Simulation summary

Formula  Space group  Case  Theory  Remark  Result
gaseous In(NH2)  -  name: amidoindium  binary-encounter-Bethe (BEB) theory on G0W0 levels//ωB97X-D3(BJ)  this method missed its lab check  maximum total electron-impact ionization cross section 7.84 Å²
HfZrO4  Pc  F on O's site next to Ti on Hf's site, polar orthorhombic phase, Hf and Zr in alternate (001) planes, charge 0, spin 1/2, on the O site with 2 Hf and 1 Zr at a mean 2.11 Å, about C1 symmetry, nucleus: Ti with 6 O at 2.02 to 2.43 Å and 1 F at 2.15 Å, part of the defect and with the most spin  DD-PBE0 on HSE06 geometries  -  spin-up minus spin-down electron count in the atom's Voronoi cell 0.901 electrons
Nb_5/ZnO(10-10) (wurtzite, bare surface)  -  most stable structure located, not reacted with the substrate  rev-vdW-DF2  the same calculation in r2SCAN+rVV10 missed its lab check; a larger cell may hold a lower, longer shape; rests on an intact structure that is metastable against reacting with the surface  E_b/n relative to isolated adatoms (positive = attractive) 1.55 eV; E_(N−1) + E_1 − E_N (adsorbed clusters and isolated adatom) 1.97 eV; ΔE per atom relative to bulk metal 1.78 eV
(0001)-oriented beta-Si₃N₄ with surface concentrations of 6.0 NH₂/nm2 and 6.0 NH/nm2  -  reaction N-SiMe(NMe2)2* + NH3 → N-SiMe(NH2)(NMe2)* + HNMe2 (co-reactant's ligand exchange; following N-H* + SiMe(NMe2)3 → N-SiMe(NMe2)2* + HNMe2; the grafted Si is bonded to one NH of the surface), cell area 1.50 nm²  RPBE//r2SCAN+rVV10  r2SCAN+rVV10 missed its lab check on barriers  intrinsic activation energy (adsorbed state to transition state) 1.74 eV; E(TS) − E(separated reactants) 1.72 eV; backward activation energy from the adsorbed product complex 2.06 eV
a shorted capacitor of polar (Pca21) Hf0.5Zr0.5O2 (111) between Pt(111) electrodes  -  10 cation planes thick, ordered alloy, fcc Pt strained to fit the film, abrupt single-domain model, polarization counted from cubic fluorite  PBEsol with a finer k-mesh on r2SCAN+rVV10 geometries  the same calculation in r2SCAN+rVV10 missed its lab check; an electrode reconstructed; includes any change in the interface's bonding  change in electron Schottky barrier height on polarization reversal (P away from minus toward the electrode) 0.02 eV
the transition state of the gas-phase protolysis MoCl3F3 + HCl → MoCl4F2 + HF  -  singlet path  ωB97X-D3(BJ)  -  H-F distance (forming bond) 1.23 angstrom; Mayer bond order of the forming H-F bond 0.33
a-InGaZnO₄ dosed with 0.9 HCl per nm², starting from the bare surface  -  recoil ejection of Cl from the surface, 1.16 nm² slab at 0 K, outermost Cl with 2 bonds to substrate Zn, launched at 4.865 eV along the outward normal, single run  r2SCAN molecular dynamics  the fragment may still share charge with the slab where its flight was stopped; a learned potential made the glass  normal kinetic energy of the Cl atom at 10.3 fs 4.22 eV; normal kinetic energy of the Cl atom at 22.3 fs 3.11 eV; normal kinetic energy of the Cl atom at 34.3 fs 2.28 eV; normal kinetic energy of the Cl atom at 50.8 fs 1.58 eV; normal kinetic energy of the Cl atom at 68.8 fs 1.16 eV; normal kinetic energy of the Cl atom at 89.8 fs 0.96 eV
Al diffusion along the coincidence interface of Cu(111) with two sheets of graphene  -  cell matching 12:13, misorientation 16.1°, strain on graphene -1.5%/-1.5%  RPBE+D4  the same calculation in r2SCAN missed its lab check; an idealized interface; its electronic state is unsure; its dispersion energy is unsure  E_seg relative to the most stable bulk Cu site (negative = bound) -0.07 eV
H interstitial near the a-SiO₂/β-Ga₂O₃(-201) interface  -  0.1 Å into the β-Ga2O3 from interface 2, bonded to 1 O at charge +1, bonded to 1 Ga at charge -1  HSE  one site in one model; one charge is only metastable; the H stays a proton, with its electrons on the stack's own atoms; this method missed its lab check  charge transition level (CTL) +1/0 with the β-Ga₂O₃ VBM set to zero 5.39 eV; transition level below conduction band of β-Ga2O3 (+1/0) -1.20 eV; (+1/0) charge transition level above the a-SiO₂ VBM 5.76 eV; E_CBM(a-SiO₂) − ε(+1/0) 1.72 eV
Ga₂O₃ in the amorphous phase  -  Ga atom (with a share of the trapped electrons; neighbours O at 1.91, 1.95 and 1.97 Å; nearest metal Ga at 2.50 Å; 1.67 Å from the defect) at an O vacancy holding one H (charge -1; as H on metal; the missing O was bonded to 3 Ga; nearest metals Ga at 1.7 Å, Ga at 1.9 Å, Ga at 2.1 Å, Ga at 3.1 Å and Ga at 3.3 Å)  LAK on r2SCAN geometries  such values missed their lab check; a learned potential made the glass; metals trap two of the electrons; includes a lasting rearrangement of the glass  ⁷¹Ga NMR quadrupolar coupling parameter C_Q -28.3 MHz; asymmetry η_Q of the quadrupole coupling tensor 0.54
alpha-cristobalite SiO₂ (101) surface carrying 4.9 × 10¹⁴ single silanols/cm²  -  loss peak (mostly the O-H stretch of weakly hydrogen-bonded OH bonded to Si; the higher in wavenumber of 2 such) in the infrared difference spectrum (after less before, reacting groups only, field normal to the surface, 20 cm-1 line width) of the step O-HfI3* + H2O → O-HfI2(OH)* + HI (earlier: HfI4 binds at O-H and loses I as HI), 1.6 nm² surface cell  r2SCAN+rVV10  such values missed their lab check in r2SCAN+rVV10; the product may have lower forms  harmonic vibrational wavenumber ν̃ 3780 cm^-1
diamond cubic Si  Fd-3m  Ga on Si's site next to Se on Si's site, net spin 0 μB at charge +1 and 1 μB at charge 0  r²SCAN  depends on the cell's size  generalised configuration coordinate offset ΔQ between the +1 and 0 charge states 0.78 amu^½ Å; largest shift in atomic position between the relaxed +1 and 0 charge states 0.05 angstrom
amorphous InGaO_x (In/Ga = 3/1)  -  O atom (bonded to 2 In and 1 Ga; 3.14 Å from the defect) at an O vacancy (charge +2; the missing O was bonded to 3 In; nearest metals In at 2.4 Å, In at 2.6 Å, In at 2.8 Å, In at 2.8 Å and Ga at 2.9 Å)  LAK on r2SCAN geometries  such values missed their lab check; a learned potential made the glass  ¹⁷O C_Q 5.86 MHz
gas-phase dissociative electron attachment e⁻ + CoCp(chd) → Co(chd) + Cp⁻  -  chd: 1,3-cyclohexadiene  PBE0-D3(BJ)//ωB97X-D3(BJ)  not checked against measurements; the double hybrid and the other functionals disagree; a ground state's spin is unsure  E_th (thermochemical, 0 K) 2.27 eV
hydroxylated (111) surface of bixbyite-type Y₂O₃ with a bridging OH coverage of 3.1 nm⁻²  -  C atom (in CH3O3S; bonded to 3 H and S) of the adsorbed product of the step OH* + MeSO3H → O3SMe* + H2O, coverage = 0.52/nm2  r2SCAN on r2SCAN+rVV10 geometries  the product may have lower forms  atoms-in-molecules (AIM) charge on C in the ground state -0.18 e; atoms-in-molecules (AIM) charge on C with the core vacancy present and its charge counted -1.18 e; Bader electrons gained by the adsorbate upon core-hole creation (overestimates the charge transfer) 0.10
baddeleyite-type HfO₂  -  sulfur-for-oxygen substitution paired with an aluminum-for-hafnium substitution, lowest formation energy configuration for each q  DD-r2SCAN  not checked against measurements  lowest diagonal component of the elastic dipole tensor in its principal axes, for charge state -1 and a Fermi level at the valence band edge (positive if it swells the crystal) 6.2 eV; P_2 (principal elastic dipole components ordered P_1 ≤ P_2 ≤ P_3, positive = expansive), q = -1, E_F = E_VBM 14.3 eV; largest principal value of the elastic dipole tensor in charge state -1 with the Fermi level at the VBM (positive for lattice expansion) 21.2 eV